Relaxed structures from a DFT study of interstitial He at the Si core of the basal 30° Shockley partial in SiC (P63mc)

They can include metastable forms and reference structures, such as a clean host or a free molecule. Learned potentials proposed many of the starting structures, and made any amorphous part.

The defect in the dipole's cell (C448HeSi448, charge +2), relaxed in r2SCAN:
897
Lattice="19.1785 -20.1684 -0.681 18.2296 20.1684 0.7312 0 0 12.3107" pbc="T T T"
C 20.725 -0.311 0.026
Si 11.869 0.265 0.048
Si 17.146 0.312 0.037
Si 20.819 -2.201 0.143
C 15.399 -0.33 0.091
C 17.272 -17.957 0.181
Si 20.838 -17.333 0.188
C 20.888 -15.443 0.243
C 20.898 -5.353 0.248
Si 19.104 -4.73 0.233
C 19.057 -2.833 0.165
C 24.446 -2.796 0.201
Si 15.492 -2.218 0.196
Si 26.233 -2.184 0.239
C 15.555 -15.433 0.276
Si 19.117 -14.808 0.253
C 19.141 -12.913 0.286
C 24.502 -12.929 0.312
Si 15.589 -12.283 0.32
Si 20.927 -12.291 0.288
C 15.593 -10.402 0.322
C 20.932 -10.399 0.302
Si 17.37 -9.771 0.3
Si 22.714 -9.768 0.324
C 17.362 -7.879 0.285
C 22.706 -7.864 0.32
Si 15.582 -7.259 0.299
Si 20.917 -7.247 0.287
C 15.563 -5.375 0.273
Si 13.782 -4.754 0.312
Si 24.474 -4.709 0.287
C 13.744 -2.862 0.277
Si 10.25 -2.317 0.336
C 13.807 -12.901 0.359
C 10.257 -10.39 0.425
C 26.288 -10.407 0.385
Si 12.037 -9.77 0.373
Si 28.071 -9.778 0.45
C 12.033 -7.892 0.355
Si 10.253 -7.282 0.416
Si 26.282 -7.232 0.397
C 10.25 -5.413 0.42
C 26.276 -5.321 0.371
C 28.067 -7.862 0.476
Si 8.479 -4.783 0.494
Si 29.896 -4.722 0.542
C 8.487 -2.906 0.533
C 31.673 -5.353 0.591
C 29.941 -2.811 0.607
Si 4.999 -2.221 0.646
Si 8.667 0.247 0.59
C 3.219 -2.845 0.66
Si 31.758 -2.2 0.681
C 5.073 -0.328 0.744
C 31.859 -0.298 0.82
Si 3.326 0.312 0.771
Si 35.425 0.322 0.825
Si 30.148 0.378 0.875
C 3.426 2.202 0.868
Si 7.051 2.786 0.935
Si 33.751 2.851 0.948
C 8.848 2.114 0.988
C 30.216 2.25 1.013
C 7.091 4.684 0.993
Si 5.305 5.335 0.961
Si 7.113 7.854 1.039
Si 28.507 2.952 1.146
Si 10.699 5.294 1.121
Si 32.027 5.383 1.06
C 10.691 7.21 1.123
C 28.481 4.799 1.163
Si 26.706 5.424 1.246
C 26.71 7.294 1.233
Si 12.473 7.849 1.205
Si 28.487 7.911 1.17
C 12.465 9.752 1.214
Si 24.925 10.403 1.227
C 24.929 12.281 1.222
Si 12.474 12.914 1.244
C 25 2.264 1.329
C 12.499 4.683 1.259
C 23.184 4.756 1.328
Si 16.077 5.35 1.329
Si 21.4 5.378 1.347
C 16.054 7.246 1.284
C 21.385 7.266 1.311
Si 17.827 7.877 1.305
Si 23.152 7.901 1.286
C 17.818 9.766 1.291
C 23.15 9.777 1.265
Si 14.249 10.387 1.26
Si 19.596 10.401 1.292
C 14.253 12.29 1.278
C 19.603 12.293 1.297
Si 17.828 12.914 1.305
Si 23.158 12.911 1.268
C 17.852 14.805 1.334
C 23.174 14.792 1.298
Si 16.082 15.436 1.332
Si 21.41 15.432 1.333
C 14.343 2.189 1.425
C 19.71 2.216 1.435
Si 12.525 2.785 1.355
Si 17.916 2.838 1.432
Si 23.211 2.876 1.383
C 17.868 4.726 1.361
C 16.13 17.333 1.39
Si 17.925 17.963 1.409
Si 19.808 0.322 1.544
Si 25.095 0.389 1.478
C 18.001 19.859 1.486
C 18.065 -0.321 1.581
C 23.382 -0.296 1.551
Si 14.453 0.299 1.603
C 19.932 -17.959 1.712
Si 18.173 -17.326 1.729
C 16.396 -2.846 1.735
C 21.738 -2.82 1.704
Si 18.15 -2.21 1.691
Si 23.505 -2.19 1.705
C 12.665 -0.351 1.695
C 18.217 -15.439 1.785
Si 16.453 -14.8 1.815
Si 21.795 -14.816 1.792
C 16.472 -12.911 1.849
C 21.819 -12.917 1.825
Si 18.255 -12.288 1.83
Si 23.607 -12.298 1.848
C 18.26 -10.401 1.838
Si 20.039 -9.769 1.838
C 14.694 -7.88 1.846
C 20.031 -7.872 1.826
Si 18.247 -7.253 1.817
C 18.226 -5.364 1.783
C 23.582 -5.337 1.826
Si 16.441 -4.739 1.794
Si 21.781 -4.722 1.781
C 27.194 -2.747 1.844
Si 12.829 -2.233 1.808
Si 12.927 -12.269 1.908
C 12.927 -10.397 1.903
C 23.609 -10.4 1.869
Si 14.704 -9.768 1.864
Si 25.393 -9.77 1.915
C 25.386 -7.857 1.925
Si 12.913 -7.263 1.882
Si 23.596 -7.239 1.864
C 12.895 -5.379 1.867
Si 11.114 -4.756 1.943
Si 27.185 -4.688 1.914
Si 9.364 -9.77 1.973
C 9.362 -7.898 1.96
Si 7.589 -7.273 2.021
Si 28.966 -7.239 2.033
C 7.598 -5.4 2.043
C 28.973 -5.326 2.049
C 11.068 -2.832 1.95
Si 5.838 -4.749 2.103
Si 7.666 -2.258 2.115
Si 29.02 -2.19 2.125
Si 32.584 -4.728 2.152
C 5.876 -2.856 2.16
C 32.631 -2.825 2.216
Si 2.349 -2.209 2.21
C 7.827 -0.367 2.193
Si 34.436 -2.204 2.255
C 2.419 -0.314 2.287
C 34.514 -0.306 2.35
Si 0.67 0.319 2.307
Si 6.026 0.286 2.273
C 29.155 -0.274 2.351
Si 32.767 0.335 2.377
C 6.126 2.174 2.441
Si 4.346 2.818 2.425
C 32.848 2.221 2.482
C 4.395 4.712 2.483
Si 9.782 2.725 2.618
Si 31.113 2.879 2.554
C 9.793 4.644 2.624
C 31.128 4.756 2.604
Si 8.002 5.306 2.557
C 8.009 7.219 2.583
C 27.595 2.337 2.706
Si 29.375 5.423 2.687
C 29.376 7.293 2.697
Si 9.794 7.844 2.652
C 9.788 9.752 2.679
Si 11.57 10.386 2.744
Si 27.607 0.542 2.757
Si 25.821 2.936 2.848
C 25.826 4.793 2.806
Si 13.396 5.328 2.8
C 13.377 7.23 2.76
C 24.044 7.284 2.823
Si 15.155 7.865 2.811
Si 20.492 7.888 2.848
Si 25.816 7.91 2.778
C 15.144 9.759 2.805
C 20.486 9.772 2.829
C 25.816 9.778 2.757
Si 16.926 10.394 2.828
Si 22.261 10.406 2.809
C 11.57 12.298 2.769
C 16.931 12.291 2.839
C 22.268 12.291 2.809
Si 15.154 12.912 2.827
Si 20.495 12.916 2.837
C 11.609 2.135 2.897
C 22.357 2.231 2.94
C 15.193 4.713 2.869
C 20.528 4.737 2.898
Si 18.743 5.363 2.893
Si 24.046 5.406 2.852
C 18.722 7.256 2.851
C 15.177 14.808 2.856
C 20.516 14.802 2.866
Si 18.75 15.435 2.882
C 18.794 17.33 2.938
C 17.041 2.206 2.98
Si 15.239 2.824 2.953
Si 20.571 2.851 2.96
C 15.407 -0.334 3.135
C 20.707 -0.312 3.1
C 26.04 -0.268 3.075
Si 17.15 0.311 3.093
Si 22.445 0.339 3.063
C 19.053 -2.834 3.244
Si 20.813 -2.202 3.221
C 17.271 -17.956 3.257
Si 20.84 -17.333 3.264
C 20.889 -15.443 3.32
Si 19.118 -14.808 3.33
C 15.564 -5.375 3.347
C 20.896 -5.355 3.325
Si 19.102 -4.73 3.312
C 13.744 -2.866 3.333
C 24.444 -2.796 3.279
Si 15.492 -2.222 3.26
Si 26.226 -2.168 3.32
Si 11.794 0.255 3.296
C 15.554 -15.431 3.352
C 13.808 -12.899 3.435
C 19.141 -12.913 3.364
C 24.5 -12.926 3.389
Si 15.589 -12.283 3.395
Si 20.927 -12.291 3.365
C 15.593 -10.402 3.397
C 20.932 -10.399 3.379
Si 12.038 -9.77 3.449
Si 17.371 -9.77 3.377
Si 22.714 -9.768 3.402
C 12.034 -7.891 3.432
C 17.362 -7.879 3.361
C 22.705 -7.865 3.398
Si 15.583 -7.259 3.376
Si 20.917 -7.248 3.364
C 26.279 -5.31 3.445
Si 13.783 -4.757 3.384
Si 24.473 -4.706 3.365
C 10.257 -10.388 3.502
C 26.288 -10.408 3.463
Si 28.071 -9.777 3.528
Si 10.253 -7.283 3.484
Si 26.283 -7.227 3.474
C 10.248 -5.415 3.491
C 28.066 -7.86 3.554
Si 8.476 -4.789 3.583
Si 29.891 -4.706 3.617
C 8.475 -2.917 3.644
Si 10.23 -2.315 3.597
C 31.668 -5.347 3.668
C 3.22 -2.844 3.732
C 29.923 -2.789 3.672
Si 5.001 -2.221 3.716
Si 31.744 -2.194 3.755
C 5.082 -0.327 3.788
Si 3.331 0.311 3.828
Si 8.595 0.262 3.839
C 31.833 -0.291 3.892
Si 35.426 0.323 3.9
C 3.428 2.201 3.942
Si 30.107 0.384 3.984
Si 7.037 2.801 4.02
Si 33.75 2.853 4.025
Si 5.301 5.34 4.039
C 8.813 2.138 4.084
C 30.2 2.257 4.088
C 7.083 4.694 4.073
Si 32.027 5.387 4.137
Si 7.112 7.854 4.117
C 10.22 -0.506 4.159
Si 28.483 2.958 4.24
C 28.482 4.81 4.236
Si 10.701 5.294 4.196
C 10.692 7.21 4.199
Si 28.487 7.914 4.247
C 12.505 4.687 4.33
Si 26.706 5.429 4.324
C 26.709 7.299 4.31
Si 12.474 7.849 4.282
C 12.465 9.752 4.292
C 23.15 9.779 4.343
Si 14.249 10.388 4.337
Si 24.925 10.405 4.304
C 24.929 12.283 4.298
Si 12.472 12.918 4.322
Si 23.158 12.911 4.343
C 24.987 2.26 4.406
Si 12.538 2.795 4.426
C 17.866 4.725 4.44
C 23.18 4.757 4.406
Si 16.075 5.348 4.407
Si 21.398 5.379 4.425
C 16.053 7.245 4.362
C 21.384 7.267 4.389
Si 17.827 7.877 4.383
Si 23.151 7.903 4.364
C 17.818 9.766 4.369
Si 19.596 10.401 4.37
C 14.252 12.292 4.356
C 19.603 12.293 4.375
Si 17.828 12.915 4.383
C 17.852 14.805 4.412
C 23.174 14.793 4.371
Si 16.083 15.436 4.409
Si 21.41 15.432 4.408
C 14.36 2.191 4.497
C 19.706 2.215 4.514
Si 17.913 2.836 4.51
Si 23.208 2.875 4.46
C 16.131 17.334 4.466
Si 17.925 17.963 4.486
C 23.346 -0.295 4.611
Si 19.795 0.32 4.623
Si 25.065 0.373 4.558
C 18 19.859 4.564
C 18.045 -0.321 4.661
Si 14.539 0.298 4.666
C 19.934 -17.96 4.789
Si 18.174 -17.328 4.806
C 16.384 -2.843 4.813
C 21.731 -2.824 4.779
Si 18.141 -2.21 4.768
Si 23.494 -2.185 4.779
C 12.85 -0.367 4.753
C 18.217 -15.439 4.863
Si 16.452 -14.8 4.893
Si 21.792 -14.812 4.871
C 16.471 -12.91 4.927
C 21.817 -12.915 4.903
Si 18.254 -12.288 4.908
Si 23.607 -12.298 4.927
C 18.259 -10.401 4.915
C 23.61 -10.399 4.947
Si 14.709 -9.773 4.942
Si 20.039 -9.769 4.915
C 14.706 -7.892 4.924
C 20.029 -7.873 4.904
Si 18.245 -7.253 4.895
Si 23.595 -7.239 4.941
C 12.928 -5.418 4.944
C 18.222 -5.364 4.861
C 23.58 -5.339 4.902
Si 16.435 -4.737 4.872
Si 21.779 -4.723 4.858
C 27.193 -2.74 4.916
Si 12.874 -2.26 4.882
Si 12.927 -12.266 4.985
C 12.929 -10.394 4.981
Si 25.393 -9.768 4.993
C 9.365 -7.889 5.039
C 25.387 -7.853 5.002
Si 12.931 -7.283 4.96
Si 11.154 -4.836 5.017
Si 27.186 -4.676 4.992
C 11.169 -3.008 5.02
Si 9.366 -9.766 5.051
Si 7.588 -7.275 5.1
Si 28.966 -7.234 5.109
C 7.59 -5.404 5.124
C 28.973 -5.321 5.124
Si 5.829 -4.755 5.181
Si 32.583 -4.726 5.228
C 5.843 -2.869 5.239
Si 7.603 -2.251 5.197
Si 29.017 -2.158 5.208
C 32.631 -2.823 5.285
Si 2.356 -2.209 5.287
Si 34.435 -2.202 5.328
C 7.615 -0.358 5.293
C 2.437 -0.314 5.363
C 34.518 -0.305 5.418
Si 0.677 0.318 5.383
Si 5.93 0.303 5.365
Si 32.773 0.338 5.447
C 29.146 -0.253 5.466
C 6.102 2.188 5.522
Si 4.335 2.83 5.505
C 32.847 2.225 5.554
Si 31.109 2.884 5.626
C 4.389 4.719 5.562
Si 8.004 5.307 5.634
Si 9.801 2.738 5.686
C 9.799 4.651 5.701
C 31.128 4.761 5.678
C 8.009 7.219 5.661
Si 9.794 7.844 5.729
C 27.586 2.385 5.77
Si 29.377 5.434 5.759
C 13.375 7.228 5.839
C 29.377 7.301 5.773
C 9.788 9.753 5.756
C 25.816 9.782 5.835
Si 11.57 10.388 5.821
C 11.569 12.299 5.846
C 10.246 -0.515 5.9
Si 25.828 2.944 5.909
C 25.82 4.804 5.881
Si 13.394 5.324 5.881
Si 24.045 5.41 5.928
C 18.722 7.256 5.929
C 24.042 7.288 5.901
Si 15.154 7.864 5.888
Si 20.492 7.888 5.925
Si 25.815 7.914 5.855
C 15.144 9.759 5.883
C 20.486 9.772 5.907
Si 16.925 10.394 5.905
Si 22.261 10.407 5.887
C 16.931 12.292 5.917
C 22.269 12.293 5.887
Si 15.153 12.913 5.904
Si 20.496 12.917 5.914
C 15.177 14.808 5.932
C 20.518 14.803 5.944
C 11.64 2.154 5.956
C 22.357 2.23 6.02
Si 15.236 2.823 6.034
Si 20.572 2.851 6.038
C 15.192 4.712 5.95
C 20.528 4.737 5.976
Si 18.743 5.363 5.971
Si 18.751 15.436 5.96
C 18.797 17.331 6.015
C 25.943 -0.285 6.074
Si 22.44 0.337 6.135
Si 27.579 0.566 6.111
C 17.039 2.206 6.063
C 15.4 -0.33 6.247
C 20.703 -0.314 6.179
Si 11.87 0.265 6.203
Si 17.148 0.312 6.193
C 17.27 -17.956 6.333
Si 20.838 -17.333 6.343
C 19.05 -2.835 6.319
Si 20.809 -2.204 6.297
C 15.553 -15.432 6.43
C 20.888 -15.443 6.398
Si 19.117 -14.808 6.408
C 19.141 -12.913 6.441
Si 20.927 -12.291 6.444
C 17.362 -7.878 6.441
Si 20.916 -7.248 6.442
C 15.563 -5.375 6.428
C 20.895 -5.356 6.402
Si 19.102 -4.731 6.388
Si 24.469 -4.706 6.441
C 13.744 -2.862 6.432
C 24.429 -2.803 6.353
Si 15.492 -2.219 6.351
Si 26.201 -2.148 6.372
C 13.806 -12.899 6.514
C 24.502 -12.928 6.467
Si 15.588 -12.283 6.475
C 15.593 -10.402 6.478
C 20.932 -10.399 6.457
C 26.289 -10.407 6.54
Si 12.038 -9.769 6.529
Si 17.371 -9.77 6.456
Si 22.713 -9.768 6.479
C 12.034 -7.891 6.511
C 22.705 -7.865 6.475
Si 15.583 -7.259 6.454
C 26.279 -5.303 6.522
Si 13.782 -4.754 6.467
Si 10.25 -2.317 6.492
C 10.258 -10.388 6.581
Si 28.071 -9.775 6.605
C 28.067 -7.857 6.63
Si 10.253 -7.282 6.572
Si 26.283 -7.222 6.551
C 10.25 -5.413 6.576
Si 8.479 -4.783 6.649
C 31.671 -5.348 6.744
Si 29.896 -4.706 6.69
C 8.487 -2.906 6.689
C 29.938 -2.798 6.738
Si 8.667 0.247 6.745
C 3.219 -2.844 6.816
Si 4.999 -2.221 6.802
Si 31.757 -2.191 6.827
C 5.073 -0.328 6.9
Si 3.326 0.312 6.926
C 31.88 -0.292 6.962
Si 35.424 0.323 6.975
Si 30.159 0.369 7.024
C 3.425 2.202 7.023
C 8.848 2.114 7.143
Si 7.051 2.786 7.091
Si 33.748 2.851 7.101
C 7.091 4.684 7.149
Si 5.305 5.335 7.116
C 30.206 2.259 7.157
Si 32.025 5.385 7.215
Si 7.113 7.855 7.195
Si 28.489 2.992 7.284
C 28.492 4.837 7.312
Si 10.699 5.294 7.276
C 10.691 7.21 7.278
Si 28.488 7.913 7.326
C 12.499 4.683 7.414
Si 26.709 5.434 7.396
C 16.054 7.246 7.439
C 26.709 7.303 7.387
Si 12.473 7.85 7.36
Si 23.151 7.903 7.442
C 12.465 9.753 7.37
C 17.818 9.766 7.447
C 23.15 9.779 7.421
Si 14.249 10.388 7.415
Si 19.596 10.401 7.447
Si 24.926 10.404 7.383
C 14.253 12.292 7.433
C 24.929 12.282 7.377
Si 12.473 12.919 7.399
Si 23.158 12.911 7.424
C 24.997 2.258 7.479
Si 12.525 2.785 7.51
Si 23.217 2.873 7.536
C 17.868 4.726 7.518
C 23.182 4.756 7.483
Si 16.077 5.35 7.485
Si 21.4 5.378 7.502
C 21.384 7.266 7.467
Si 17.827 7.877 7.46
C 19.603 12.293 7.453
Si 17.828 12.915 7.46
C 17.851 14.806 7.489
C 23.174 14.792 7.453
Si 16.082 15.437 7.486
Si 21.41 15.432 7.488
C 16.128 17.335 7.542
Si 25.056 0.362 7.611
C 14.344 2.189 7.581
C 19.71 2.215 7.593
Si 17.917 2.838 7.589
Si 17.924 17.963 7.563
C 18 19.859 7.638
C 18.065 -0.322 7.741
C 23.339 -0.3 7.699
Si 19.808 0.321 7.704
Si 18.149 -2.211 7.848
Si 14.454 0.298 7.759
C 19.931 -17.96 7.867
Si 18.171 -17.327 7.883
C 18.216 -15.439 7.94
Si 21.795 -14.816 7.947
C 18.226 -5.365 7.939
Si 21.777 -4.724 7.936
C 16.396 -2.846 7.891
C 21.725 -2.826 7.857
Si 23.487 -2.189 7.851
C 12.666 -0.351 7.851
Si 16.451 -14.802 7.97
C 16.471 -12.912 8.004
C 21.819 -12.917 7.98
Si 18.254 -12.288 7.985
Si 23.607 -12.298 8.004
C 18.26 -10.401 7.993
C 23.609 -10.399 8.024
Si 14.704 -9.768 8.02
Si 20.039 -9.769 7.993
C 14.695 -7.879 8.002
C 20.03 -7.872 7.982
Si 12.914 -7.263 8.038
Si 18.247 -7.253 7.973
Si 23.595 -7.24 8.019
C 12.895 -5.378 8.023
C 23.579 -5.34 7.979
Si 16.44 -4.739 7.95
C 27.205 -2.719 7.986
Si 12.829 -2.233 7.964
Si 12.927 -12.268 8.065
C 12.928 -10.396 8.059
Si 9.364 -9.77 8.129
Si 25.393 -9.768 8.069
C 9.363 -7.898 8.116
C 25.386 -7.853 8.077
Si 11.114 -4.756 8.098
Si 27.191 -4.667 8.066
C 11.068 -2.831 8.106
Si 7.589 -7.273 8.176
Si 28.966 -7.232 8.186
C 7.598 -5.4 8.199
C 28.975 -5.318 8.201
Si 5.838 -4.749 8.258
Si 32.583 -4.726 8.306
C 5.876 -2.856 8.315
Si 7.666 -2.259 8.27
Si 29.059 -2.161 8.268
C 7.826 -0.367 8.348
C 32.629 -2.824 8.367
Si 2.348 -2.209 8.365
Si 34.435 -2.202 8.409
C 2.417 -0.314 8.442
Si 6.026 0.287 8.429
C 29.286 -0.267 8.544
C 34.524 -0.306 8.503
Si 0.667 0.319 8.462
Si 32.778 0.333 8.529
Si 27.635 0.578 8.464
C 6.126 2.174 8.597
C 32.85 2.222 8.633
Si 4.346 2.818 8.58
C 4.395 4.712 8.639
Si 31.11 2.876 8.698
Si 8.002 5.306 8.712
C 8.009 7.219 8.739
C 27.624 2.382 8.85
Si 9.782 2.725 8.774
C 9.793 4.644 8.779
C 31.128 4.756 8.759
Si 29.377 5.43 8.841
Si 9.794 7.845 8.807
C 9.788 9.753 8.833
C 13.377 7.23 8.915
C 29.377 7.299 8.857
Si 25.816 7.911 8.933
C 25.816 9.779 8.914
Si 11.57 10.388 8.899
C 11.569 12.3 8.924
Si 25.852 2.936 8.978
C 15.193 4.713 9.025
C 25.829 4.798 8.955
Si 13.396 5.328 8.955
Si 18.744 5.363 9.049
Si 24.051 5.406 9.003
C 18.722 7.256 9.007
C 24.044 7.285 8.978
Si 15.155 7.865 8.966
Si 20.492 7.888 9.003
C 15.144 9.759 8.96
C 20.486 9.772 8.985
Si 16.925 10.394 8.983
Si 22.261 10.406 8.965
C 16.931 12.292 8.995
C 22.267 12.292 8.965
Si 15.153 12.913 8.982
Si 20.495 12.916 8.992
C 15.177 14.809 9.011
C 20.516 14.802 9.022
Si 18.749 15.436 9.038
C 11.609 2.135 9.052
C 17.041 2.206 9.137
C 22.364 2.23 9.098
Si 15.239 2.824 9.109
Si 20.575 2.85 9.117
C 20.53 4.736 9.054
C 18.792 17.33 9.093
C 26.052 -0.241 9.155
Si 22.455 0.339 9.221
C 15.408 -0.334 9.292
C 20.715 -0.312 9.268
Si 17.152 0.311 9.252
C 17.271 -17.957 9.413
Si 20.839 -17.333 9.419
C 19.054 -2.833 9.401
C 24.43 -2.8 9.422
Si 15.492 -2.222 9.417
Si 20.815 -2.203 9.379
Si 26.196 -2.16 9.442
C 15.554 -15.433 9.509
C 20.888 -15.443 9.476
Si 19.117 -14.808 9.485
C 19.141 -12.914 9.519
C 24.5 -12.926 9.545
Si 20.927 -12.291 9.521
C 20.932 -10.399 9.535
Si 17.37 -9.771 9.533
C 17.362 -7.879 9.517
Si 15.583 -7.26 9.532
Si 20.917 -7.248 9.52
C 15.564 -5.375 9.503
C 20.897 -5.354 9.483
Si 13.783 -4.756 9.54
Si 19.103 -4.73 9.468
Si 24.472 -4.708 9.516
C 13.745 -2.866 9.489
Si 11.794 0.255 9.451
C 13.807 -12.901 9.592
Si 15.589 -12.284 9.551
C 15.593 -10.402 9.552
C 26.288 -10.407 9.617
Si 12.038 -9.77 9.605
Si 22.714 -9.768 9.557
C 12.033 -7.892 9.588
C 22.705 -7.865 9.554
Si 10.253 -7.284 9.64
Si 26.283 -7.225 9.625
C 10.248 -5.415 9.646
C 26.28 -5.307 9.595
C 10.257 -10.39 9.66
Si 28.071 -9.775 9.682
C 28.067 -7.858 9.707
Si 8.476 -4.789 9.738
C 31.67 -5.349 9.823
Si 29.893 -4.71 9.772
C 8.475 -2.917 9.799
C 29.93 -2.8 9.832
Si 10.23 -2.316 9.752
C 3.219 -2.844 9.887
Si 5 -2.221 9.871
Si 31.755 -2.193 9.914
C 5.082 -0.327 9.943
He 27.936 -1.004 10.042
Si 3.329 0.311 9.983
Si 8.595 0.262 9.994
C 31.879 -0.296 10.059
Si 35.426 0.322 10.058
Si 30.155 0.365 10.094
C 3.428 2.201 10.098
C 8.813 2.138 10.239
C 30.221 2.245 10.245
Si 7.037 2.801 10.175
Si 33.749 2.85 10.179
C 7.083 4.694 10.228
Si 5.301 5.34 10.194
C 10.22 -0.506 10.314
Si 32.026 5.383 10.292
Si 7.112 7.855 10.272
Si 28.508 2.949 10.354
C 28.488 4.804 10.398
Si 10.701 5.294 10.351
C 10.692 7.21 10.354
Si 12.474 7.849 10.437
Si 28.487 7.912 10.405
C 12.466 9.752 10.447
C 12.505 4.688 10.485
Si 26.712 5.424 10.473
C 16.053 7.245 10.517
C 21.386 7.266 10.544
C 26.71 7.295 10.466
Si 17.827 7.877 10.538
Si 23.153 7.902 10.519
C 17.818 9.766 10.524
C 23.15 9.777 10.499
Si 14.249 10.387 10.492
Si 19.596 10.401 10.525
Si 24.926 10.404 10.46
C 14.253 12.291 10.511
C 19.603 12.293 10.531
C 24.929 12.283 10.454
Si 12.473 12.918 10.477
Si 17.828 12.915 10.538
Si 23.158 12.911 10.499
C 23.174 14.793 10.526
C 25.01 2.271 10.555
Si 12.538 2.795 10.582
Si 23.22 2.876 10.612
C 17.867 4.725 10.595
C 23.186 4.756 10.56
Si 16.076 5.348 10.563
Si 21.402 5.378 10.58
C 17.851 14.805 10.567
Si 16.082 15.436 10.565
Si 21.41 15.432 10.564
C 16.129 17.334 10.622
Si 17.924 17.963 10.642
Si 25.125 0.397 10.659
C 14.36 2.191 10.653
C 19.709 2.215 10.671
Si 17.914 2.836 10.666
C 18.001 19.858 10.721
C 18.05 -0.32 10.82
C 23.402 -0.293 10.782
Si 14.538 0.298 10.821
Si 19.802 0.321 10.784
C 19.934 -17.961 10.945
C 21.741 -2.819 10.936
Si 18.144 -2.209 10.926
Si 23.509 -2.188 10.935
C 12.849 -0.367 10.908
Si 18.173 -17.328 10.962
C 18.217 -15.44 11.018
Si 16.452 -14.802 11.048
Si 21.792 -14.813 11.026
C 18.223 -5.363 11.017
Si 16.436 -4.737 11.028
Si 21.782 -4.721 11.014
C 16.386 -2.842 10.97
Si 12.874 -2.26 11.037
C 16.471 -12.911 11.082
C 21.817 -12.915 11.058
Si 12.926 -12.27 11.142
Si 18.255 -12.288 11.063
Si 23.607 -12.298 11.082
C 12.928 -10.397 11.137
C 18.259 -10.401 11.071
C 23.61 -10.399 11.102
Si 14.708 -9.775 11.097
Si 20.039 -9.769 11.071
Si 25.393 -9.769 11.147
C 14.705 -7.893 11.079
C 20.03 -7.872 11.06
Si 12.93 -7.284 11.115
Si 18.245 -7.253 11.051
Si 23.597 -7.239 11.096
C 12.928 -5.418 11.1
C 23.583 -5.338 11.057
C 27.184 -2.782 11.088
Si 9.366 -9.767 11.207
C 9.365 -7.89 11.194
C 25.388 -7.854 11.155
Si 11.154 -4.836 11.172
Si 27.18 -4.693 11.153
C 11.168 -3.008 11.175
Si 7.588 -7.275 11.255
Si 28.967 -7.238 11.265
C 7.59 -5.404 11.279
C 28.973 -5.327 11.282
Si 5.829 -4.755 11.336
Si 32.584 -4.729 11.384
C 5.843 -2.869 11.395
C 32.632 -2.828 11.448
Si 7.602 -2.251 11.352
Si 2.356 -2.209 11.443
Si 29.041 -2.215 11.387
C 7.615 -0.358 11.448
Si 34.437 -2.204 11.488
C 2.437 -0.314 11.519
Si 0.677 0.317 11.54
Si 5.929 0.303 11.52
C 29.209 -0.275 11.623
C 34.524 -0.307 11.585
Si 32.78 0.333 11.607
C 6.101 2.188 11.677
C 32.853 2.22 11.715
Si 4.335 2.83 11.66
C 4.389 4.719 11.717
Si 9.801 2.739 11.841
Si 31.117 2.877 11.777
C 31.129 4.754 11.838
Si 8.004 5.307 11.789
C 8.009 7.219 11.816
C 27.608 2.34 11.932
C 9.798 4.651 11.856
Si 29.376 5.421 11.917
C 29.376 7.291 11.934
Si 9.794 7.844 11.884
C 9.788 9.752 11.911
Si 27.644 0.547 11.955
C 25.83 4.792 12.037
Si 13.394 5.324 12.036
C 13.375 7.228 11.994
Si 15.154 7.864 12.043
Si 25.817 7.91 12.01
C 15.144 9.758 12.038
C 25.817 9.779 11.991
Si 11.571 10.386 11.976
Si 22.261 10.406 12.042
C 11.57 12.297 12.002
C 22.269 12.293 12.042
C 10.245 -0.515 12.055
C 11.639 2.154 12.112
Si 25.831 2.937 12.069
C 15.191 4.713 12.105
C 20.531 4.736 12.13
Si 18.744 5.363 12.126
Si 24.049 5.405 12.082
C 18.723 7.256 12.084
C 24.045 7.283 12.056
Si 20.493 7.888 12.08
C 20.487 9.772 12.062
Si 16.925 10.393 12.06
C 16.931 12.291 12.072
Si 15.154 12.912 12.059
Si 20.496 12.917 12.07
C 15.177 14.807 12.089
C 20.518 14.803 12.099
Si 18.751 15.436 12.115
C 17.038 2.206 12.217
C 22.367 2.23 12.172
Si 15.235 2.823 12.189
Si 20.576 2.85 12.193
C 18.797 17.331 12.171
C 26.079 -0.27 12.311
Si 22.469 0.34 12.294
